Formula	Case	Theory	Remark	Result
otherwise bare Si0.5Ge0.5(001)-2×1 surface, biaxially strained by −2.0% to match the in-plane lattice of Si	reaction Cl* + H* → HCl(g) (recombinative desorption) at the two atoms of one dimer (Si-Cl and Ge-H), slab model with a 2.36 nm² lateral cell	r2SCAN+rVV10	one random arrangement of the alloy	zero-point correction to the reaction energy (to the separated products) -0.07 eV
Si(111) terminated with one Cl per outermost Si atom	etch step H(g) → H (on the site's own Si), with the surface's Si-Si (the named bond) parted (the first reaction of H• near the Si-Si back bond of (*Si)2SiCl2; once the site has reacted with 1 Cl2), periodic surface cell, 1.15 nm² in area	r2SCAN+rVV10	an adsorbed atom starts beneath the surface; includes the strain of a crowded layer; its electronic state is in doubt; the path was followed in a higher electronic state	zero-point correction to the reaction energy (from the separated reactants to the product) 0.20 eV